First-principles data

According to r²SCAN, the Hf-Nb-Cr compound HfNbCr4 (space group F-43m) (-1.5% biaxial strain in the (110) plane) (remark: without LO-TO splitting) has a highest-frequency Γ mode without LO–TO splitting of 400 cm^-1.